First-principles data

K2Ce3S6 (C2/m)
functional: HSE06
highest Ce on-site moment magnitude within atom-centered spheres: 0.98 Bohr magnetons

hexagonal Ba$_2$Zn$_2$Bi$_2$O (P6$_3$/mmc, #194)
functional: r2SCAN+rVV10
bulk/shear modulus ratio: 1.56
P-wave velocity V$_P$: 3.47 km s⁻¹
transverse sound velocity: 2.04 km s⁻¹
average elastic wave velocity v$_m$: 2.26 km s⁻¹
Debye characteristic temperature: 223 K
amorphous limit of the lattice thermal conductivity: 0.46 W/m-K

rhombohedral Sc$_7$BBr$_{12}$ (R$\bar{3}$, #148)
functional: r2SCAN+rVV10
net magnetization: 0.0 μB per atom

tetragonal Cs$_3$MnI$_5$ (I4/mcm, #140)
functional: r2SCAN+U+rVV10
mean atomic volume: 46 Å³/atom